Simulation summary

1. intermetallic InBi5 (P-62m, #189): PBE atomic volume 31.9 Å³ per atom